Computed values

hexagonal Ti6PdSn2 [P-62m, #189]; DFT (r2SCAN); Fermi-level density of states g(EF) in the presence of SOC 0.65 per eV per atom
tetragonal Sr2Pt3CuGa4 [P-4m2, #115]; DFT (r2SCAN); Fermi-level density of states g(EF) in the presence of SOC 0.45 per eV per atom
tetragonal Ca2RhIr3Sb4 [P-4m2, #115]; DFT (r2SCAN); Fermi-level density of states g(EF) in the presence of SOC 0.42 per eV per atom
monoclinic LaPtAu11 [C2/m, #12]; DFT (r2SCAN); Fermi-level density of states g(EF) in the presence of SOC 0.30 per eV per atom
Pd4TlSb2As [Imm2]; DFT (r2SCAN); Fermi-level density of states g(EF) in the presence of SOC 0.39 per eV per atom
tetragonal SrMgIr2Si [P4/nmm, #129]; DFT (r2SCAN); Fermi-level density of states g(EF) in the presence of SOC 0.25 per eV per atom
monoclinic Sc8PtZn2 [C2/m, #12]; DFT (r2SCAN); Fermi-level density of states g(EF) in the presence of SOC 0.85 per eV per atom; SOC-corrected cohesive energy 4.04 eV per atom
tetragonal Ta2Mn5AlB2 [P4/mbm, #127]; DFT (r2SCAN); Fermi-level density of states g(EF) in the presence of SOC 0.35 per eV per atom; SOC-corrected cohesive energy 5.06 eV per atom
VWRhIr [I-4m2]; DFT (r2SCAN); Fermi-level density of states g(EF) in the presence of SOC 0.74 per eV per atom; SOC-corrected cohesive energy 6.33 eV per atom
monoclinic Ga4Sn [C2/m, #12]; DFT (r2SCAN); Fermi-level density of states g(EF) in the presence of SOC 0.31 per eV per atom
trigonal Fe5Sn [P-3m1, #164]; DFT (r2SCAN); Fermi-level density of states g(EF) in the presence of SOC 0.54 per eV per atom
orthorhombic HfZr6Zn5 [Immm, #71]; DFT (r2SCAN); Fermi-level density of states g(EF) in the presence of SOC 0.72 per eV per atom; SOC-corrected cohesive energy 4.11 eV per atom
tetragonal HfRh2Al5 [I4/mmm, #139]; DFT (r2SCAN); Fermi-level density of states g(EF) in the presence of SOC 0.47 per eV per atom; SOC-corrected cohesive energy 5.09 eV per atom
orthorhombic YAm3N4 [Cmmm, #65]; DFT (r2SCAN); Fermi-level density of states g(EF) in the presence of SOC 0.90 per eV per atom
monoclinic Co3Ir2Pt2 [C2/m, #12]; DFT (r2SCAN); Fermi-level density of states g(EF) in the presence of SOC 0.90 per eV per atom; SOC-corrected cohesive energy 5.29 eV per atom
Ba2Pt8As [Amm2]; DFT (r2SCAN); Fermi-level density of states g(EF) in the presence of SOC 0.48 per eV per atom
orthorhombic Hf5TaFe6 [Cmmm, #65]; DFT (r2SCAN); Fermi-level density of states g(EF) in the presence of SOC 0.34 per eV per atom; SOC-corrected cohesive energy 5.57 eV per atom
cubic PdPtZnGa [F-43m, #216]; DFT (r2SCAN); Fermi-level density of states g(EF) in the presence of SOC 0.37 per eV per atom
triclinic MnAu4Zn7 [P-1, #2]; DFT (r2SCAN); Fermi-level density of states g(EF) in the presence of SOC 0.27 per eV per atom
orthorhombic CsPtGa [Cmme, #67]; r²SCAN+rVV10; Fermi-level density of states g(EF) in the presence of SOC 0.41 per eV per atom
Co3Ni12Pt [P4/mmm]; DFT (r2SCAN); Fermi-level density of states g(EF) in the presence of SOC 1.09 per eV per atom; SOC-corrected cohesive energy 4.62 eV per atom
monoclinic K3Pu2ZrSe6 [C2/m, #12]; r²SCAN+rVV10; Fermi-level density of states g(EF) in the presence of SOC 0.45 per eV per atom
hexagonal Y3Pd2PtSn3 [P-62m, #189]; DFT (r2SCAN); Fermi-level density of states g(EF) in the presence of SOC 0.33 per eV per atom
SrMn4Sb12 [Im-3]; DFT (r2SCAN); Fermi-level density of states g(EF) in the presence of SOC 0.42 per eV per atom